| crystal | space group | system | theory | remark | ⁹¹Zr Fermi contact term A$_{iso}$ [MHz] |
|---|---|---|---|---|---|
| m-ZrO$_{2}$ | - | C atom occupying an O lattice site adjacent to a Ga atom occupying a Zr lattice site, charge +2, spin 1/2, on the O site with 3 Zr at a mean 2.09 Å, about C1 symmetry, nucleus: Zr with 7 O at 2.05 to 2.30 Å, 3.47 Å from the atom with the most spin | r²SCAN on HSE06 geometries | the isotropic part is numerically unsure by about 3 MHz; the isotropic part lacks core polarization; in a test radical the isotropic part was over 25% off the all-electron value | -11.6 |
| ordered Hf$_{0.5}$Zr$_{0.5}$O$_{2}$ | Pc, monoclinic | Mn atom occupying a Hf lattice site, polar orthorhombic phase, Hf and Zr in alternate (001) planes, charge +1, spin 2, about C1 symmetry, nucleus: Zr with 7 O at 2.02 to 2.33 Å, 3.28 Å from the atom with the most spin | PBEsol on HSE06 geometries | hardly checked against measurements for such a metal; a state with opposed spins is lower; the ground state is unsure; the isotropic part is numerically unsure by about 3 MHz; the isotropic part lacks core polarization | -4.34 |